Within HSE06@PBE, a sheet of ordered SnS₁.₅Se₀.₅ (space group #8) (N = 2 layers) is found to have a theoretical smallest direct gap of 1.826 eV.

Cd_Sn in nickel gold tin antimonide (NiAuSnSb) (space group #156) (1/9 substitution) was studied in r2SCAN+rVV10 (remark: doubtful), where its substitution energy equals 0.14 eV.

MoWPt4 (space group Pmmn) was studied in rSCAN, where its density of states within about 0.4 eV of the Fermi level equals 0.540 states/eV per atom.

Within PBEsol, intermetallic WRu₂Ga (space group #123) is found to have a density of states within about 0.2 eV of the Fermi level of 0.599 states/eV per atom, a mean Fermi velocity of 4.904 10⁵ m/s, a shear modulus (Hill average) of 115.0 GPa, a Young's modulus (Hill average) of 303.3 GPa, an elastic constant C11 of 401.2 GPa and an elastic constant C12 of 192.1 GPa.

B₅P₂AsBiSb (space group #1) was studied in HSE06, where its transverse speed of sound in a polycrystal equals 4.557 km/s and its elastic Debye temperature equals 610.5 K.

potassium silver cobalt hydride (K₂AgCoH₆) (space group #164) was studied in r²SCAN, where its mean electron effective mass equals 0.78 electron masses.

Within SG4, the (010) surface of Y3Co2Sn3 (space group C2/m) (10.8 Å film) (remark: doubtful: it includes the strain energy of another functional's geometry) is found to have a surface energy of 1.65 J/m².

beryllium selenide (BeSe₈) (space group #1) (dopants on nearby sites) was studied in rev-vdW-DF2, where its interaction energy of the pair (negative for attraction) equals -0.710 eV.

In_Tl in lithium thallium zinc selenide (LiTlZnSe₂) (space group #156) (x_In = 25%) was studied in r2SCAN+rVV10, where its lattice constant a equals 4.128 Å, its lattice constant c equals 7.949 Å, its mean distance from the doped site to its 9 nearest neighbours equals 3.397 Å and its change in volume per atom equals 0.035 %.

intermetallic MgNi₆Ga₈ (space group #148) was studied in PBEsol, where its elastic constant C33 equals 305.3 GPa, its elastic constant C44 equals 60.56 GPa, its Poisson's ratio (Hill average) equals 0.282, its longitudinal speed of sound in a polycrystal equals 5.443 km/s, its transverse speed of sound in a polycrystal equals 3.000 km/s and its elastic Debye temperature equals 415.7 K.

Within r²SCAN, vanadium at the chromium position (site 2 of 2) in calcium chromium selenide (CaCr₂Se₄) (space group #10) (1/8 substitution) is found to have a net spin moment of the cell of 23 μB and a largest spin moment on one atom of 3.093 μB.

Zn4SeSTe2 (space group I-4) was studied in r²SCAN, where its energy of mixing from Zn2SeTe and Zn2STe in the I-42d structure equals 1.221 meV/atom.